| formula | space group | theory | result | lab value |
|---|---|---|---|---|
| Sr2Ba2P2O | I4/mmm | HSE06 | electronic permittivity 6.51; refractive index 2.55; birefringence 0.138; reflectance below the gap 0.191; electronic polarisability 30.4 Å³ per formula unit | - |
| 1:2 ordered perovskite Nb2NiBa3O9 | - | HSE06 | electronic permittivity 4.58; refractive index 2.14; birefringence 0.022; reflectance below the gap 0.132; electronic polarisability 26.5 Å³ per formula unit | - |
| Ni11Zn2O13 | Immm | r2SCAN+U and HSE06 | electronic permittivity 4.98; ionic permittivity 7.97; refractive index 2.23; birefringence 0.009; reflectance below the gap 0.145; electronic polarisability 32.7 Å³ per formula unit | - |
| CrScS3 | R-3 | HSE06 | electronic permittivity 8.17; refractive index 2.86; birefringence 0.027; reflectance below the gap 0.232; electronic polarisability 16.1 Å³ per formula unit | - |
| AuRbBr4 | P2_1/c | r2SCAN and r2SCAN+rVV10 | electronic permittivity 4.25; ionic permittivity 2.18; refractive index 2.06; birefringence 0.218; reflectance below the gap 0.120; electronic polarisability 24.3 Å³ per formula unit | AuRbBr4 (phase not stated): refractive index 1.968 (at 589 nm, least principal value) |
| MgBa2SbAs | Cmc2_1 | r2SCAN and r2SCAN+rVV10 | electronic permittivity 8.43; ionic permittivity 7.90; refractive index 2.90; birefringence 0.090; reflectance below the gap 0.238; electronic polarisability 29.6 Å³ per formula unit | - |
| La2AgInS5 | Cmc21 | HSE06 | electronic permittivity 7.06; refractive index 2.66; birefringence 0.045; reflectance below the gap 0.205; electronic polarisability 32.6 Å³ per formula unit | - |
| GaNaCs2F6 | R-3m | r2SCAN | electronic permittivity 2.22; ionic permittivity 4.10; refractive index 1.49; birefringence 0.006; reflectance below the gap 0.039; electronic polarisability 11.6 Å³ per formula unit | - |